Calculated properties

[r2SCAN] La2Ni3Ge (lanthanum nickel germanide) (space group No. 187), +1% biaxial strain parallel to (0001): lattice strain perpendicular to the (0001) planes = -1.023 %
[r2SCAN] PbSnSSe (space group No. 166), -1% biaxial strain parallel to (0001): lattice strain perpendicular to the (0001) planes = 1.018 %
[HSE06] In2Al2P3As (space group R3m), +1.5% biaxial strain in the (0001) plane: lattice strain perpendicular to the (0001) planes = -0.788 %
[r2SCAN] GaAl5PAs5 (space group No. 156), -1.2% biaxial strain parallel to (0001): lattice strain perpendicular to the (0001) planes = 0.516 %